compound; symmetry; system; method; remark; result
Cd2Sn2Hg4Te7S; No. 139; -; GGA-PBE; doubtful: the cell and its end members may not have kept one structure; ΔH_mix relative to CdSnHg2Te4 (P4/mmm) and CdSnHg2S4 (P4/mmm) 19.22 meV per atom
TiMoPt2Ni2 intermetallic; No. 8; (010) surface plane, 4.1 Å film; LDA; -; work function Φ 4.54 eV
lithium molybdenum chromium oxide (Li4MoCrO8); No. 38; Mg on the Li site (site 1 of 3), 1 in 8; vdW-DF; -; "total spin moment per cell 1 μB; highest spin magnetic moment among all atomic sites 0.742 μB"
yttrium scandium indium nitride (Y2ScInN4); No. 139; (100) surface plane, 11.9 Å film; LDA; -; valence band maximum below the vacuum level 3.57 eV
BaTaSbO6; No. 149; (11-20) surface plane, 10.7 Å film; GGA-PBE; doubtful: it includes the strain energy of another functional's geometry; surface energy σ 0.86 J m-2
magnesium zinc oxide (MgZnO2); No. 166; neutral O vacancy, 28-atom cell, from the pure elements; GGA-PBE; -; defect formation energy 5.26 eV
2H-PbI2; No. 164; neutral I vacancy, under -3% of biaxial strain in the (0001) plane, 27-atom cell; GGA-PBE; -; "total spin moment per cell 0.999 μB; highest spin magnetic moment among all atomic sites 0.070 μB"
Al6SbAs5; No. 157; -; HSE06@PBE; -; calculated lowest direct band-gap energy E_dir 2.049 eV